[LDA] triclinic BaK2GeSSe3 [#1]: calculated band gap E_g = 1.83 eV
[r²SCAN] rhombohedral Ni3N2 [#167]: calculated band gap E_g = 0.00 eV